DFT results

According to DFT (PBE), Sc2InGa3N6 (Amm2) has a hole mass (harmonic mean over directions) of 0.686 m_e.
At the r2SCAN meta-GGA level, LaBeSbO (P4/nmm) shows a hole mass (harmonic mean over directions) of 0.286 m_e.
At the DFT (PBEsol) level, Pb3O4 (P42/mbc) (-1% uniaxial strain along [100]) shows a hole mass (harmonic mean over directions) of 1.084 m_e, an energy relative to the unstrained cell of -0.001 meV/atom and a uniaxial stress, positive in tension of 0.024 GPa.
At the DFT (PBE) level, Cs2SnGeBr6 (P4/m) (remark: doubtful: the gap is so narrow that the bands may be inverted) shows a hole mass (harmonic mean over directions) of 0.036 m_e.
According to r2SCAN meta-GGA, trigonal BiMgKH6 (P3m1) has a hole mass (harmonic mean over directions) of 1.107 m_e.
According to r2SCAN+D3(BJ)-ATM, tetragonal NbTaK2O6 (P4/mmm) (sheared by +3.6% between the [001] and [100] axes) (remark: doubtful) has a hole mass (harmonic mean over directions) of 1.527 m_e.
According to DFT (PBEsol), Be2C (Fm-3m) (-1.5% uniaxial strain along [111]) has a hole mass (harmonic mean over directions) of 0.296 m_e, an energy relative to the unstrained cell of 2.332 meV/atom and a uniaxial stress, positive in tension of -7.524 GPa.
According to DFT (PBEsol), Mg2CdZn3S6 (P3m1) has a hole mass (harmonic mean over directions) of 0.584 m_e.
According to LAK, tetragonal La2MgO4 (I4/mmm) (+0.8% isotropic strain within the (001) plane) (remark: doubtful) has a hole mass (harmonic mean over directions) of 2.328 m_e.
According to GLLB-SC, InAlSeTe (P3m1) has a hole mass (harmonic mean over directions) of 0.359 m_e.
At the DFT-LDA level, trigonal LiNa3S4 (P-3m1) (-2.4% isotropic strain within the (0001) plane) shows a hole mass (harmonic mean over directions) of 1.431 m_e.
At the DFT (PBEsol) level, trigonal InAlGaN3 (P3m1) shows a hole mass (harmonic mean over directions) of 0.708 m_e, a shear modulus (Hill average) of 132.7 GPa, a Young's modulus (Hill average) of 331.3 GPa, an elastic constant C11 of 423.6 GPa and an elastic constant C12 of 137.7 GPa.
At the optB88-vdW level, trigonal SnTiS2Se2 (P3m1) (using the HfSnS2Se2 cell parameters) shows a hole mass (harmonic mean over directions) of 0.202 m_e.
At the DFT (PBE) level, TaNbO5 (P21/m) (-2.4% uniaxial strain along [010]) shows a hole mass (harmonic mean over directions) of 2.152 m_e, an energy relative to the unstrained cell of 8.724 meV/atom and a uniaxial stress, positive in tension of -7.408 GPa.
At the DFT-LDA level, rhombohedral GaInSeTe (R3m) (remark: doubtful: the gap is so narrow that the bands may be inverted) shows a hole mass (harmonic mean over directions) of 0.074 m_e.
According to DFT (PBE), LuYAl2O6 (P4/mmm) (on the lattice of LaYAl2O6) has a hole mass (harmonic mean over directions) of 0.769 m_e.
According to r2SCAN meta-GGA, Sc3In3AlN7 (Cm) (+2% biaxial strain in the (001) plane) has a hole mass (harmonic mean over directions) of 0.918 m_e, an energy relative to the unstrained cell of 11.89 meV/atom and a mean in-plane stress, positive in tension of 8.297 GPa.
At the r2SCAN meta-GGA level, monoclinic GeSi3O8 (P2/m) (using the SnSi3O8 cell parameters) shows a hole mass (harmonic mean over directions) of 1.333 m_e, a shear modulus (Hill average) of 166.8 GPa, a Young's modulus (Hill average) of 392.2 GPa, a Poisson's ratio (Hill average) of 0.176 and a longitudinal speed of sound in a polycrystal of 9.723 km/s.
At the DFT-LDA level, tetragonal SnMgO2 (P4/nmm) shows a hole mass (harmonic mean over directions) of 1.072 m_e.
At the DFT (PBE) level, rhombohedral perovskite GaLaO3 (+0.75% uniaxial strain parallel to [0001]) (remark: doubtful) shows a hole mass (harmonic mean over directions) of 1.650 m_e.
At the DFT (PBE) level, PbCsCl2Br perovskite (P4/mmm) (uniaxial ε_[100] = -3%, ε_⊥ = 0) shows a hole mass (harmonic mean over directions) of 0.176 m_e, an energy relative to the unstrained cell of 6.211 meV/atom and a uniaxial stress, positive in tension of -1.752 GPa.
At the DFT (PBE) level, orthorhombic Zr2PbSrO6 (Pmm2) (-1.6% isotropic strain within the (010) plane) (remark: doubtful) shows a hole mass (harmonic mean over directions) of 1.823 m_e.
According to DFT (PBE), hexagonal CaPbO2 (P-6m2) has a hole mass (harmonic mean over directions) of 0.757 m_e, a shear modulus (Hill average) of 30.12 GPa, a Young's modulus (Hill average) of 81.21 GPa, an elastic constant C11 of 122.2 GPa and an elastic constant C12 of 82.20 GPa.
According to r2SCAN meta-GGA, tetragonal ZnLaPO (P4/nmm) (+0.5% isotropic strain within the (100) plane) has a hole mass (harmonic mean over directions) of 0.439 m_e, an energy relative to the unstrained cell of 0.445 meV/atom and a mean in-plane stress, positive in tension of 0.845 GPa.